{"formula": "clean Si(001)-2×1", "case": "reaction BH3(g) → BH2* + H* (dissociative adsorption) at the two atoms of one dimer (bare Si and bare Si), 2.36 nm² cell", "xc": "rev-vdW-DF2//r2SCAN+rVV10", "remark": "r2SCAN+rVV10 missed its lab check on barriers", "E_a from the adsorbed state [eV]": 0.07, "apparent activation energy (TS relative to the separated reactants) [eV]": -1.88, "reverse reaction barrier [eV]": 0.04}
{"formula": "amorphous SiO2 with 4.1 OH per nm²", "case": "reaction O-[C4H12NSi]* + MoOCl4 → O-MoCl4(O[C4H12NSi])* at a full inhibitor layer of bis(dimethylamino)dimethylsilane (bound by SiMe2(NMe2)2 + H* → SiC4H12N* + C2H7N; 2.1 per nm²), less one molecule per cell,, 1.45 nm² cell", "xc": "HSE06-D3(BJ)//r2SCAN+rVV10", "remark": "not checked against measurements; its electronic state is in doubt; one patch of a glass that a learned potential made; the adsorbed precursor is ionized, so this holds only at about one per cell; the reference layer relaxed to a lower form; the slab has a lower form", "activation barrier relative to the adsorbed state [eV]": 2.68}
{"formula": "hydrogen-terminated Ge(110) surface", "case": "reaction GeH4(g) + H* → GeH3* + H2(g) (exchange with a surface group; the molecule's Ge atom gives one of its own H atoms to the leaving group, and takes the surface's) at a surface Ge atom, surface cell area 1.36 nm²", "xc": "ωB97M-V//r2SCAN+rVV10 with a CCSD(T) cluster correction", "remark": "not checked against measurements; the saddle covers only part of the step", "E_a from the adsorbed state [eV]": 2.21, "apparent activation energy (TS relative to the separated reactants) [eV]": 2.04, "reverse barrier from the adsorbed products [eV]": 2.47, "ΔE‡_overall, largest rise from any state to a subsequent one, desorption step included [eV]": 2.21}
{"formula": "amorphous Al2O3", "case": "reaction Al-O + H2S → Al-SH + H-O of one molecule with one Al-O bond, at the bond with the lowest transition state found", "xc": "PBE0-D3(BJ) on r2SCAN+rVV10 geometries", "remark": "barely checked against measurements; a learned potential made the glass; probably about 0.2 eV too low, to judge by coupled cluster on molecules; the search is unsure in glasses with a metal; the molecule may have easier ways to react; the attacked bond doesn't fully break; a higher saddle may lie on the way", "E_a (from the molecule's lowest state next to the bond) [eV]": 0.31}